Simulation summary

LAK on r²SCAN geometries run on amorphous Ga-Zn mixed oxide with a molar Ga-to-Zn ratio of 1:5, Zn atom (bonded to 3 O; to 4 O without the defect; 1.70 Å from the defect) at an O vacancy (charge 0; the missing O was bonded to 4 Zn; nearest metals Zn at 1.6 Å, Zn at 1.7 Å, Zn at 1.7 Å, Zn at 1.9 Å and Zn at 3.7 Å) (remark: such values missed their lab check; a learned potential made the glass; the sign means little, as η is near 1) finished: C_Q (e²qQ/h) of ⁶⁷Zn = 16.6 MHz
HSE06 on r²SCAN geometries run on amorphous indium gallium zinc oxide with an atomic ratio of In:Ga:Zn = 3:1:2, Zn atom (bonded to 5 O at 1.94 to 2.29 Å), defect-free, quenched sample 7 (remark: such values missed their lab check; a learned potential made the glass) finished: C_Q (e²qQ/h) of ⁶⁷Zn = 15.5 MHz
DFT (r2SCAN) run on amorphous indium gallium zinc oxide with an atomic ratio of In:Ga:Zn = 1:3:2, Zn atom (bonded to 4 O at 1.93 to 2.00 Å), defect-free, quenched sample 7 (remark: such values missed their lab check; a learned potential made the glass) finished: C_Q (e²qQ/h) of ⁶⁷Zn = 14.9 MHz, η (EFG) = 0.74
LAK on r²SCAN geometries run on InGaZnO4 (amorphous, low density, 5.53 g/cm³), Zn atom (bonded to 3 O; to 4 O without the defect; 2.13 Å from the defect) at an O vacancy (charge +2; the missing O was bonded to 2 Ga and 3 Zn; nearest metals Zn at 2.1 Å, Ga at 2.2 Å, Zn at 2.4 Å, Zn at 2.4 Å and Ga at 2.8 Å) (remark: such values missed their lab check; a learned potential made the glass; includes a lasting rearrangement of the glass) finished: C_Q (e²qQ/h) of ⁶⁷Zn = 49.0 MHz
HSE06 on r²SCAN geometries run on amorphous In-Zn mixed oxide with a molar In-to-Zn ratio of 1:2, Zn atom (bonded to 5 O; 2.60 Å from the defect) at interstitial H (charge -1; as a hydroxyl; nearest metals Zn at 2.3 Å, Zn at 2.6 Å, Zn at 2.6 Å, Zn at 2.6 Å and Zn at 2.7 Å) (remark: such values missed their lab check; a learned potential made the glass; it may ionize in a larger cell; metals trap two of the electrons, and in HSE06 such forms are almost never as stable as charge +1) finished: C_Q (e²qQ/h) of ⁶⁷Zn = -20.6 MHz
HSE06 on r²SCAN geometries run on amorphous indium gallium zinc oxide with an atomic ratio of In:Ga:Zn = 1:3:6, Zn atom (bonded to 4 O; 3.71 Å from the defect) at interstitial H (charge -1; as H on metal; nearest metals Ga at 1.6 Å, Zn at 2.1 Å, In at 2.7 Å, Zn at 3.2 Å and Ga at 3.3 Å) (remark: such values missed their lab check; a learned potential made the glass; usually not the lowest form at this charge; includes a lasting rearrangement of the glass) finished: C_Q (e²qQ/h) of ⁶⁷Zn = -24.9 MHz
LAK on r²SCAN geometries run on amorphous indium gallium zinc oxide with an atomic ratio of In:Ga:Zn = 1:1:2, Zn atom (bonded to 4 O; 2.76 Å from the defect) at an O vacancy holding two H (charge +2; as one H on metal and a hydroxyl; the missing O was bonded to 2 In and 2 Zn; nearest metals In at 2.0 Å, Zn at 2.5 Å, In at 2.8 Å, Zn at 3.1 Å and Zn at 3.5 Å) (remark: such values missed their lab check; a learned potential made the glass) finished: C_Q (e²qQ/h) of ⁶⁷Zn = -27.4 MHz
HSE06 on r²SCAN geometries run on amorphous indium gallium zinc oxide with an atomic ratio of In:Ga:Zn = 1:2:1, Zn atom (bonded to 4 O; 3.33 Å from the defect) at an O vacancy (charge +2; the missing O was bonded to 3 Ga; nearest metals Ga at 2.5 Å, Ga at 2.7 Å, Ga at 3.3 Å, Zn at 3.3 Å and Zn at 3.4 Å) (remark: such values missed their lab check; a learned potential made the glass; includes a lasting rearrangement of the glass; the sign means little, as η is near 1) finished: C_Q (e²qQ/h) of ⁶⁷Zn = 27.8 MHz
LAK on r²SCAN geometries run on amorphous indium gallium zinc oxide with an atomic ratio of In:Ga:Zn = 2:1:2, Zn atom (bonded to 3 O and 1 H; to 4 O without the defect; 1.72 Å from the defect) at an O vacancy holding one H (charge +1; as H on metal; the missing O was bonded to 1 In, 1 Ga and 1 Zn; nearest metals Ga at 1.6 Å, Zn at 2.0 Å, In at 2.4 Å, Zn at 3.5 Å and Zn at 3.7 Å) (remark: such values missed their lab check; a learned potential made the glass) finished: C_Q (e²qQ/h) of ⁶⁷Zn = -22.1 MHz
HSE06 on r²SCAN geometries run on amorphous indium gallium zinc oxide with an atomic ratio of In:Ga:Zn = 2:1:1, Zn atom (bonded to 4 O; to 5 O without the defect; 2.57 Å from the defect) at an O vacancy holding one H (charge -1; as H on metal; the missing O was bonded to 1 Ga and 2 Zn; nearest metals Zn at 1.6 Å, Ga at 1.6 Å, Zn at 2.2 Å, Zn at 2.6 Å and In at 3.3 Å) (remark: such values missed their lab check; a learned potential made the glass; the structure isn't a minimum in HSE06; it may ionize in a larger cell; metals trap two of the electrons, and in HSE06 such forms are almost never as stable as charge +1) finished: C_Q (e²qQ/h) of ⁶⁷Zn = -20.8 MHz
LAK on r²SCAN geometries run on amorphous indium gallium zinc oxide with an atomic ratio of In:Ga:Zn = 4:1:1, Zn atom (bonded to 4 O; 2.31 Å from the defect) at interstitial H (charge -1; as a hydroxyl; nearest metals Zn at 2.3 Å, Ga at 2.5 Å, In at 2.5 Å, Zn at 2.7 Å and Ga at 2.8 Å) (remark: such values missed their lab check; a learned potential made the glass; it may ionize in a larger cell; metals trap two of the electrons, and in HSE06 such forms are almost never as stable as charge +1) finished: C_Q (e²qQ/h) of ⁶⁷Zn = 21.5 MHz
LAK on r²SCAN geometries run on amorphous indium gallium zinc oxide with an atomic ratio of In:Ga:Zn = 1:1:4, Zn atom (with a share of the trapped electrons; neighbours O at 1.92 and 1.99 Å; nearest metal In at 2.63 Å; 1.77 Å from the defect) at an O vacancy holding one H (charge -1; as H on metal; the missing O was bonded to 1 In and 3 Zn; nearest metals Zn at 1.6 Å, Zn at 1.8 Å, In at 2.0 Å, Zn at 2.1 Å and Zn at 3.5 Å) (remark: such values missed their lab check; a learned potential made the glass; it may ionize in a larger cell; metals trap two of the electrons, and in HSE06 such forms are almost never as stable as charge +1) finished: C_Q (e²qQ/h) of ⁶⁷Zn = 44.6 MHz, η (EFG) = 0.43
HSE06 on r²SCAN geometries run on amorphous indium gallium zinc oxide with an atomic ratio of In:Ga:Zn = 5:1:3, Zn atom (bonded to 5 O; 3.77 Å from the defect) at an O vacancy holding one H (charge +1; as H on metal; the missing O was bonded to 3 In and 1 Zn; nearest metals Zn at 1.6 Å, In at 2.1 Å, In at 2.6 Å, Zn at 3.0 Å and In at 3.0 Å) (remark: such values missed their lab check; a learned potential made the glass) finished: C_Q (e²qQ/h) of ⁶⁷Zn = 17.1 MHz
HSE06 on r²SCAN geometries run on amorphous In-Zn mixed oxide with a molar In-to-Zn ratio of 1:3, Zn atom (bonded to 3 O and 1 H; to 4 O without the defect; 1.68 Å from the defect) at an O vacancy holding one H (charge -1; as H on metal; the missing O was bonded to 4 Zn; nearest metals Zn at 1.3 Å, Zn at 1.7 Å, Zn at 1.7 Å, Zn at 2.8 Å and In at 3.3 Å) (remark: such values missed their lab check; a learned potential made the glass; it may ionize in a larger cell; metals trap two of the electrons, and in HSE06 such forms are almost never as stable as charge +1; includes a lasting rearrangement of the glass) finished: C_Q (e²qQ/h) of ⁶⁷Zn = 10.1 MHz
DFT (r2SCAN) run on amorphous In-Zn oxide (In:Zn = 2:1), Zn atom (bonded to 5 O; 3.60 Å from the defect) at interstitial H (charge -1; as a hydroxyl; nearest metals Zn at 2.2 Å, In at 2.6 Å, Zn at 2.9 Å, In at 3.1 Å and In at 3.1 Å) (remark: such values missed their lab check; a learned potential made the glass; the structure isn't a minimum in HSE06; it may ionize in a larger cell; metals trap two of the electrons, and in HSE06 such forms are almost never as stable as charge +1; includes a lasting rearrangement of the glass) finished: C_Q (e²qQ/h) of ⁶⁷Zn = 12.7 MHz, η (EFG) = 0.50
LAK on r²SCAN geometries run on amorphous indium gallium zinc oxide with an atomic ratio of In:Ga:Zn = 4:2:3, Zn atom (bonded to 4 O; 3.25 Å from the defect) at an O vacancy holding one H (charge -1; as H on metal; the missing O was bonded to 3 In and 1 Zn; nearest metals In at 2.2 Å, In at 2.2 Å, Zn at 2.3 Å, In at 2.3 Å and Ga at 3.2 Å) (remark: such values missed their lab check; a learned potential made the glass; it may ionize in a larger cell; metals trap two of the electrons, and in HSE06 such forms are almost never as stable as charge +1) finished: C_Q (e²qQ/h) of ⁶⁷Zn = 27.4 MHz
HSE06 on r²SCAN geometries run on amorphous In-Ga-Zn oxide (In:Ga:Zn = 3:1:1), Zn atom (bonded to 4 O; 3.29 Å from the defect) at an O vacancy (charge 0; the missing O was bonded to 1 In and 3 Zn; nearest metals In at 1.2 Å, Zn at 2.0 Å, Zn at 2.4 Å, Zn at 2.8 Å and Zn at 3.3 Å) (remark: such values missed their lab check; a learned potential made the glass) finished: C_Q (e²qQ/h) of ⁶⁷Zn = -18.5 MHz
LAK on r²SCAN geometries run on amorphous In-Ga-Zn oxide (In:Ga:Zn = 5:1:6), Zn atom (bonded to 4 O; to 5 O without the defect; 3.66 Å from the defect) at interstitial H (charge +1; as a hydroxyl; nearest metals Zn at 2.2 Å, Zn at 2.5 Å, In at 2.6 Å, In at 2.7 Å and Ga at 2.9 Å) (remark: such values missed their lab check; a learned potential made the glass) finished: C_Q (e²qQ/h) of ⁶⁷Zn = 22.8 MHz
DFT (r2SCAN) run on amorphous In-Zn mixed oxide with a molar In-to-Zn ratio of 1:5, Zn atom (bonded to 4 O; 3.71 Å from the defect) at an O vacancy (charge 0; the missing O was bonded to 4 Zn; nearest metals Zn at 1.7 Å, Zn at 1.9 Å, Zn at 2.1 Å, Zn at 2.8 Å and Zn at 2.9 Å) (remark: such values missed their lab check; a learned potential made the glass; it may ionize in a larger cell; the sign means little, as η is near 1) finished: C_Q (e²qQ/h) of ⁶⁷Zn = -10.7 MHz, η (EFG) = 0.95
LAK on r²SCAN geometries run on amorphous indium gallium zinc oxide with an atomic ratio of In:Ga:Zn = 2:3:1, Zn atom (bonded to 4 O; to 5 O without the defect; 3.38 Å from the defect) at an O vacancy (charge 0; the missing O was bonded to 2 In and 1 Ga; nearest metals In at 2.2 Å, In at 2.3 Å, Ga at 2.9 Å, In at 3.0 Å and Zn at 3.4 Å) (remark: such values missed their lab check; a learned potential made the glass; it may ionize in a larger cell) finished: C_Q (e²qQ/h) of ⁶⁷Zn = -21.7 MHz
HSE06 on r²SCAN geometries run on amorphous indium gallium zinc oxide with an atomic ratio of In:Ga:Zn = 2:2:1, Zn atom (bonded to 5 O at 1.90 to 2.47 Å), defect-free, quenched sample 6 (remark: such values missed their lab check; a learned potential made the glass; the sign means little, as η is near 1) finished: C_Q (e²qQ/h) of ⁶⁷Zn = 31.7 MHz
LAK on r²SCAN geometries run on amorphous In-Zn oxide (In:Zn = 1:1), Zn atom (bonded to 4 O at 1.92 to 2.05 Å) (the higher in coupling of 2 such), defect-free, quenched sample 2 (remark: such values missed their lab check; a learned potential made the glass) finished: C_Q (e²qQ/h) of ⁶⁷Zn = 24.2 MHz
HSE06 on r²SCAN geometries run on amorphous Ga-Zn mixed oxide with a molar Ga-to-Zn ratio of 2:1, Zn atom (bonded to 4 O; 3.06 Å from the defect) (the lower in coupling of 2 such) at an O vacancy holding one H (charge -1; as H on metal; the missing O was bonded to 2 Ga and 1 Zn; nearest metals Ga at 1.4 Å, Zn at 1.5 Å, Ga at 2.1 Å, Zn at 3.1 Å and Ga at 3.3 Å) (remark: such values missed their lab check; a learned potential made the glass; metals trap two of the electrons, and in HSE06 such forms are almost never as stable as charge +1) finished: C_Q (e²qQ/h) of ⁶⁷Zn = -17.7 MHz
r²SCAN with semicore states run on amorphous Ga-Zn mixed oxide with a molar Ga-to-Zn ratio of 1:2, Zn atom (bonded to 4 O at 1.91 to 2.01 Å), defect-free, quenched sample 1 (remark: such values missed their lab check; a learned potential made the glass) finished: C_Q (e²qQ/h) of ⁶⁷Zn = 14.1 MHz